DFT results

When an O atom (bonded to 1 Ga and 2 Zn at 1.83 to 1.96 Å) in underdense amorphous InGaZnO4 of density 5.53 g/cm³ (quenched structure 2, no defects) is calculated with LAK on r2SCAN geometries (remark: such values missed their lab check; a learned potential made the glass), the ¹⁷O C_Q is 2.69 MHz.